Calculated properties

Q: What does r2SCAN give for the (100) surface of GaAlAs2 (space group Pmn21) (6.1 Å film)?
A: The average nearest-neighbor distance is 2.438 Å, the film thickness (nucleus to nucleus) is 4.477 Å and the shortest nearest-neighbor distance is 2.422 Å.

Q: What does PBE give for the (111) surface of Ru (space group Fm-3m) (13.0 Å film) (remark: doubtful: it includes the strain energy of another functional's geometry)?
A: The surface formation energy is 2.49 J m-2.

Task: estimate the r2SCAN result for PbSrHfTiO₆ (space group Pmm2).
Answer: theoretical maximum gap around the Fermi energy 2.819 eV and theoretical occupied-unoccupied gap 2.819 eV

Q: What does r2SCAN give for the (100) surface of alpha-ZrSi (space group Pnma) (13.9 Å film)?
A: The surface formation energy is 2.46 J m-2.